Compound; Case; Theory; Remark; Result
ZB InAs; Ca_In center, defect charge of -1; PBEsol; the host's gap nearly or wholly closes in this functional; on-site force constant of Ca (in any direction) 6.2 eV/Å²
diamond cubic Si; Ca_Si center, +1 charge state, spin 1/2, Ca relaxed off-center; r2SCAN; "rough, as its spin state depends on the k-points; rough, as an atom is too loosely held to be harmonic; its structure depends on the supercell's size"; "on-site force constant of Ca (softest direction) 2.0 eV/Å²; on-site force constant of Ca (intermediate direction) 4.0 eV/Å²; on-site force constant of Ca (stiffest direction) 8.3 eV/Å²"